Simulation summary

clean Cu(111), reaction ZnEt* → Zn* + Et* (further dissociation; following ZnEt2 → ZnEt* + Et*; the grafted Zn is bonded to three Cu of the surface), periodic surface cell, 0.88 nm² | r²SCAN+rVV10 (remark: not checked against measurements; other bonds change too) | reaction energy 0.68 eV
the gas-phase ligand exchange MoF6 + GeH4 → MoHF5 + GeH3F | CCSD(T)//ωB97X-D3(BJ) (remark: not checked against measurements; its basis overbinds saddles with such heavy atoms, so the barrier is probably too low) | activation enthalpy at 298 K relative to the separated reactants on the singlet surface 111.8 kJ/mol
WZ AlN(0001) between (0001)-oriented ruthenium plates with no voltage across them, 8 cation planes thick, hcp Ru strained to fit the film, abrupt single-domain model, with 1/3 H added for each outermost cation at its top interface, at the top electrode | RPBE on r²SCAN+rVV10 geometries (remark: the same calculation in r2SCAN+rVV10 missed its lab check; sensitive to the k-mesh; includes any change in the interface's bonding) | electron barrier with polarization pointing away from the electrode minus that with it pointing toward the electrode -0.04 eV
otherwise H-saturated Ge(001)(2×1), reaction SiCl3* + H* → SiCl2* + HCl(g) (elimination from an adsorbed fragment; the group's Cl leaves with the other site's H, and its Si atom bonds to that site) at the two atoms of one dimer (Ge-SiCl3 and Ge-H), periodic surface cell, 2.56 nm² | transition-state theory on ωB97M-V//r²SCAN+rVV10 (remark: not checked against measurements) | log₁₀ of the first-order rate constant for barrier crossing at 300 °C, in s⁻¹ -13.0 | log₁₀ of the first-order rate constant for barrier crossing at 400 °C, in s⁻¹ -9.0 | log₁₀ of the first-order rate constant for barrier crossing at 500 °C, in s⁻¹ -6.0
intermediate of the gas-phase ligand exchange Mo(CH2CHCH2)Cp(CO)2 + Al(CH3)2Cl → MoCpCl(CO)2 + Al(CH2CHCH2)(CH3)2, singlet state, old and new bonds both present | ωB97X-D3(BJ) | Mo-C bond length (bond that breaks during the reaction) 2.35 Å | MBO of the Mo–C bond that breaks in the reaction 0.88 | Al-Cl bond length (bond that breaks during the reaction) 2.29 Å | MBO of the Al–Cl bond that breaks in the reaction 0.61 | molybdenum–chlorine distance for the bond that the reaction forms 2.53 Å | Mo–Cl Mayer BO (bond made in the reaction) 0.59
B3 AlSb, selenium substituting for antimony | DD-RSH-CAM (remark: this method missed its lab check) | highest stable defect charge state 1 e | lowest stable net charge 0.00 e
SiH3CH3 on the Si-terminated tetragonal WSi2(112) surface at an initial Br coverage of 6.4 atoms/nm², cell cross-section 1.24 nm^2 | rev-vdW-DF2 (remark: this method missed its lab check on clean surfaces; the surface itself rearranges; the layer has a lower arrangement that the search missed) | adsorption energy, with more negative values meaning stronger binding -0.27 eV | ΔΔE_ads vs. clean surface (positive = weaker binding) 0.04 eV
Ga-Zn-O in the amorphous phase (Ga:Zn at. ratio 5:1), O atom (bonded to 3 Ga at 1.84 to 2.02 Å), pristine structure from quench run 5 | r²SCAN (remark: such values missed their lab check; a learned potential made the glass) | ¹⁷O C_Q 4.39 MHz | η (EFG) 0.47
pristine tetragonal W2N (001), isostructural with β-Mo2N, ordered monolayer of the amine C4H11N (R-NH2 → RNH2*, R = butyl), 5.46 molecules/nm², 1 per cell | r²SCAN+rVV10 on rev-vdW-DF2 geometries (remark: not checked against measurements; the uncoated surface has a lower, rebuilt form) | average reaction energy per adsorbate (uncoated surface and gas as reference, negative = favourable) -1.64 eV
amorphous In2O3, O atom (bonded to 4 In at 2.07 to 2.30 Å) (the lower in coupling of 2 such), pristine structure from quench run 5 | HSE06 on r²SCAN geometries (remark: such values missed their lab check; a learned potential made the glass) | ¹⁷O C_Q -3.24 MHz
amorphous In-Ga oxide (In:Ga = 1:5), O atom (bonded to 3 Ga at 1.83 to 1.95 Å) (the 3rd highest in coupling of 3 such), defect-free, quenched sample 7 | HSE06 on r²SCAN geometries (remark: such values missed their lab check; a learned potential made the glass) | ¹⁷O C_Q 4.74 MHz
4H-SiC in P63mc, hydrogen–titanium defect pair (H_i–Ti_Si), Si_k site, net magnetic moment 0 μB when the charge is +1 and 1 μB when it is 0 | r²SCAN + one-dimensional multiphonon theory with HSE06 coupling (remark: one charge is never the lowest (negative U); one vibration describes it poorly; the carrier changes its orbital on the way; from an extrapolated curve; other routes probably dominate; such values missed their lab check badly, and real capture can be far faster) | electron trapping cross-section at room temperature, direct multiphonon mechanism, trap charge +1 before capture 3.8e-14 cm²
w-AlN, scandium–boron defect pair (Sc_Al–B_Al), charge -1, spin 1/2, about C1 symmetry, nucleus: N with 4 Al at 1.88 to 1.93 Å, 3.54 Å from the atom with the most spin | PBEsol on HSE06 geometries | ¹⁴N isotropic hyperfine coupling constant 37.1 MHz | ¹⁴N anisotropic hyperfine constant b (A∥ = a + 2b) 1.16 MHz | ¹⁴N NQCC 0.31 MHz | Voronoi spin population of the atom 0.052 electrons
abstraction reaction AlH(CH3)2 + F → Al(CH3)2 + HF in the gas phase | r²SCAN-D4 on a saddle from the learned potential OrbMol-v2 (remark: not checked against measurements; DFT didn't confirm this saddle) | saddle-point electronic energy relative to the reactant asymptote on the doublet potential energy surface -251.8 kJ/mol
CH3OH* → CH3O* + H* on acac-precovered Ru(0001) (2.5 acac/nm²), 1.59 nm² cell, acac: acetylacetonate | RPBE//rev-vdW-DF2 | E_a of the reverse step, with the products adsorbed apart as the reference 1.96 eV
antipolar Pbca phase of ZrO2, coherent with the (101) plane of the polar phase at 0% biaxial strain, in its own most stable orientation | r²SCAN+rVV10 (remark: not checked against measurements) | energy relative to the polar orthorhombic Pca2_1 film -12.7 meV per formula unit
gaseous AuI, name: gold monoiodide | G0W0@ωB97X-D3(BJ)//ωB97X-D3(BJ) (remark: not checked against measurements) | binding energy of occupied level 1 counted down from the HOMO, degenerate levels counted once 9.2 eV | binding energy of occupied level 2 counted down from the HOMO, degenerate levels counted once 10.3 eV | binding energy of occupied level 3 counted down from the HOMO, degenerate levels counted once 11.8 eV | binding energy of occupied level 4 counted down from the HOMO, degenerate levels counted once 12.4 eV | binding energy of occupied level 5 counted down from the HOMO, degenerate levels counted once 12.9 eV | binding energy of occupied level 6 counted down from the HOMO, degenerate levels counted once 20.6 eV
CH3N(CH3)CH2CH2NCH3* → CH3N(CH3)CH2CH2NCH2* + H* on the Al-terminated Ni2Al3(10-11) surface | harmonic transition-state theory on r²SCAN+rVV10//rev-vdW-DF2 (remark: the same calculation in rev-vdW-DF2 missed its lab check on barriers; the barrier may be too low, as DFT didn't follow the whole path) | log10 of the forward rate constant in s⁻¹ at 200 °C 1.9 | log10 of the forward rate constant in s⁻¹ at 300 °C 3.9 | log10 of the forward rate constant in s⁻¹ at 400 °C 5.2 | lg(k_rev/s⁻¹) at 300 °C, site-normalised, unit coverages 1.4
single layer of SnS-type SnTe, in a form that is relaxed from a start with the two planes slid opposite ways, and the metals close together between the chalcogens, on the polar form's lattice | DFT-LDA (remark: not checked against measurements; it has no polar well) | energy relative to the polar phase 257.55 meV per 4-atom cell
Lu2Ni2Al in Immm | r²SCAN + spin-orbit coupling (remark: not checked against measurements) | Sharvin conductance per unit area through the (001) plane 0.513 ×10¹⁵ S/m² | Sharvin conductance per unit area through the (100) plane 0.663 ×10¹⁵ S/m² | Sharvin conductance per unit area through the (010) plane 0.345 ×10¹⁵ S/m² | Sharvin conductance per unit area through the (110) plane 0.585 ×10¹⁵ S/m² | Sharvin conductance per unit area through the (101) plane 0.675 ×10¹⁵ S/m² | Sharvin conductance per unit area through the (011) plane 0.406 ×10¹⁵ S/m²
Si(100)-(2×1), with one H on each dimer atom, etch step (*Si)2(*SiH)SiBr + Br2(g) → (*Si)2SiBr2 + *SiHBr (Br2 breaking the Si-Si dimer bond), 1.18 nm² cell | r²SCAN+rVV10 | Si-Br distance at the TS (shorter of the two bonds formed) 2.78 Å | Si-Br bond length at the saddle point, longer of two new bonds 5.03 Å | TS bond distance of the Br–Br bond cleaved in the reaction 2.47 Å | TS bond distance of the Si–Si bond cleaved in the reaction 2.70 Å
Al1 In1 P2 in P-4m2, cadmium substituting for indium | r²SCAN | Bader charge of the Cd atom in charge state 0 0.61 e | Bader charge of the Cd atom in charge state -1 0.61 e
dissociation of adsorbed Mo((CH3)3CN)2Cl2 into Mo((CH3)3CN)Cl2* plus (CH3)3CN* on molybdenum ((110) facet) preloaded with 11.4 O per square nanometre, cell cross-section 1.75 nm^2 | harmonic transition-state theory on optB88-vdW//rev-vdW-DF2 (remark: the same calculation in rev-vdW-DF2 missed its lab check on clean surfaces' barriers; the layer rearranges into a higher form than its reference, and a lower one may exist; it may split as it lands; the layer has a lower arrangement that the search missed; may be too fast, as any rise to the separated fragments isn't counted) | log10 of the forward rate constant in s⁻¹ at 200 °C 4.9 | log10 of the forward rate constant in s⁻¹ at 300 °C 6.4 | log10 of the forward rate constant in s⁻¹ at 400 °C 7.5
hydroxylated (010) surface of β-Ga2O3 with OH densities of 5.8 nm⁻² (terminal) and 5.8 nm⁻² (bridging), Al atom (in C2H6Al; bonded to 2 C, and to 3 O of the surface) of the adsorbed product of the step O-H* + AlMe3 → O-AlMe2* + CH4, surface coverage 0.73 nm⁻² | r²SCAN ΔSCF on r²SCAN+rVV10 geometries (remark: its lab check passed, but had no case like this; its calibration, in a metal, may not carry over; the product may have lower forms) | Al 2p3/2 core-level binding energy (CLBE, from the surface's pre-adsorption vacuum level, aligned to one measured peak) 77.68 eV
Ga3AlP4 in P-43m, interstitial Ag, an ordered alloy | HSE | d_NN(Ag–P) at q = +1 2.47 Å | d_NN(Ag–P) at q = -1 2.32 Å
InF3(01-12), ligand transfer F* + SiCl4 → Cl* + SiFCl3, which hands Cl to a top In atom (originally bonded to 6 F; already with 1 Cl in place of as many F), 1.17 nm² cell | ωB97M-V//r²SCAN+rVV10 (remark: r2SCAN+rVV10 missed its lab check on barriers; a lower path may exist; other bonds change too) | reverse activation energy from the adsorbed products 1.15 eV
non-crystalline In–Ga–Zn oxide with [In]:[Ga]:[Zn] = 3:1:2, O atom (neighbours Ga at 1.85 Å (which has 4 O), Zn at 1.96 Å (3 O), In at 2.06 Å (5 O), Zn at 2.43 Å (6 O); 2.9 Å from the defect) at an O vacancy holding two H (charge 0; as two H on metals; the missing O was bonded to 1 In and 2 Zn; nearest metals Zn at 2.0 Å, In at 2.0 Å, Zn at 2.3 Å, In at 3.2 Å and Ga at 3.5 Å) | LAK ΔSCF on r²SCAN geometries (remark: not checked against measurements; a learned potential made the glass) | O 1s BE shift vs. mean O BE of the defect-free film 0.48 eV
In-Ga-O in the amorphous phase (In:Ga at. ratio 1:2), O atom (bonded to 1 In and 2 Ga; 3.26 Å from the defect) at interstitial H (charge -1; as a hydroxyl; nearest metals Ga at 2.5 Å, Ga at 2.6 Å, In at 2.9 Å, In at 3.1 Å and Ga at 3.3 Å) | r²SCAN (remark: not checked against measurements; a learned potential made the glass; it may ionize in a larger cell; metals trap two of the electrons, and in HSE06 such forms are almost never as stable as charge +1; without the cell's charged background, about 0.2 eV higher per unit of positive charge; with the core hole its sign may differ) | ΔE_B(O 1s, initial state) with respect to the pristine-film O average -0.42 eV | initial-state O 1s core-level binding energy shift relative to the same atom in the defect-free structure -0.16 eV
corundum (Al2O3), zinc–germanium defect pair (Zn_Al–Ge_Al), charge +1, spin 1/2, about C1 symmetry, nucleus: O with 4 Al at 1.86 to 1.98 Å, 4.62 Å from the atom with the most spin | DD-PBE0 on HSE06 geometries | a_iso(¹⁷O) -3.58 MHz | electron–nuclear dipolar coupling constant T for ¹⁷O (A∥ = A_iso + 2T) -4.49 MHz | ¹⁷O nuclear quadrupole coupling e²Qq/h 2.02 MHz | Voronoi spin population of the atom 0.025 electrons
In-Zn-O in the amorphous phase (In:Zn at. ratio 2:1), O atom (bonded to 2 In and 1 Zn at 1.93 to 2.22 Å), pristine structure from quench run 4 | r²SCAN (remark: such values missed their lab check; a learned potential made the glass) | ¹⁷O C_Q 4.03 MHz | η (EFG) 0.57
ZnInGaO4 in R3m, B on In's site, ordered model, charge +3, 1 unpaired electron, B relaxed off the site, no free-carrier scattering, 1e20 defects/cm³ | r²SCAN + T-matrix and Boltzmann transport (remark: this method missed its lab check on dopants that give free carriers; the defect's scattering is probably a little low; leaves out scattering by the defect's spin or reorientation; the real, disordered material conducts heat much less well) | defect contribution to the mean phonon scattering rate at 0.5 THz 0.28 ns⁻¹ | defect contribution to the mean phonon scattering rate at 1 THz 4.4 ns⁻¹ | defect contribution to the mean phonon scattering rate at 1.5 THz 21 ns⁻¹ | defect contribution to the mean phonon scattering rate at 2 THz 84 ns⁻¹ | defect contribution to the mean phonon scattering rate at 3 THz 110 ns⁻¹ | defect contribution to the mean phonon scattering rate at 4 THz 150 ns⁻¹
Hf1 O4 Zr1 in P-1, cobalt in an interstitial position, atomically ordered alloy | DD-RSH-CAM (remark: a lower state may be missing; the carriers may be the host's own; a charge may not be stable; this method missed its lab check) | highest stable defect charge state 5 e